Calculated properties

formula, space group, functional, calculated band gap [eV], experiment
Ca2Mg5Si3, P4mm, DFT-PBEsol, 0.00, -
rhombohedral aluminum carbide, -, HSE12, 2.45, band gap = 3.0 eV (approximate value)